First-principles data

## α-nickel molybdate, Li dopant on a Mo site (site 1 of 2), 1 in 4
HSE06 results
remark: doubtful
largest local spin magnetic moment μ_spin: 1.699 μ_B

## CsK2Cr3Te6 (space group #12)
B3LYP results
largest local spin magnetic moment μ_spin: 3.310 μ_B

## NaLiMn3Te4 (space group #8)
PBEsol results
largest local spin magnetic moment μ_spin: 4.139 μ_B
E_mix (ref. Na2Mn3Te4 and Li2Mn3Te4, both Cm): 2.479 meV atom⁻¹

## NaTbSe2 (space group #166)
PBEsol results
largest local spin magnetic moment μ_spin: 5.860 μ_B

## Mg2MnI4Br2 (space group C2/m)
SCAN+rVV10 results
largest local spin magnetic moment μ_spin: 4.481 μ_B
E_mix (ref. Mg2MnI6 and Mg2MnBr6, both P-31m): 8.160 meV atom⁻¹

## Rb2PdSSe (space group Imm2), neutral Pd vacancy, 35-atom cell
r2SCAN+D3(BJ) results
largest local spin magnetic moment μ_spin: 0.324 μ_B

## aluminum nitride, Nb dopant on an Al site, 1 in 24
HSE06 results
remark: doubtful: differences from other cells or methods may come from unequal k-meshes, smearings or other settings
largest local spin magnetic moment μ_spin: 0.994 μ_B

## Y2V2O7 (space group #12), (110) surface plane, 16.0 Å film
LDA results
largest local spin magnetic moment μ_spin: 1.552 μ_B